DFT results

## Ba3Sc4O9 (space group #166), Sc vacancy defect, direct coordinates 0 0 0.28, Wyckoff symbol 6c
HSE06 results
remark: further charges may be stable
E(+3/+2) - E_VBM: 0.32 eV
E_CBM - E(+3/+2): 4.64 eV
E(+2/+1) - E_VBM: 0.46 eV
E_CBM - E(+2/+1): 4.49 eV
E(+1/-3) - E_VBM: 1.36 eV
E_CBM - E(+1/-3): 3.60 eV

## Mg3WN4 (space group #31), W on the N site, 2a (0, 0.83, 0.14)
HSE06 results
remark: further charges may be stable
E(-2/-3) - E_VBM: 4.69 eV
E_CBM - E(-2/-3): 0.13 eV